When hexagonal O₄SnTi (P6₃mc) is calculated with PBEsol (remark: doubtful: the cell and its end members may not have kept one structure), the energy of mixing from TiO2 and SnO2 in the P63/mmc structure is -37.56 meV/atom.
We ran SCAN on TiSn3O8 (P3m1) (remark: doubtful: it includes the strain energy of another functional's geometry) and found that its energy of mixing from TiO2 and SnO2 in the P63/mmc structure is -10.98 meV/atom.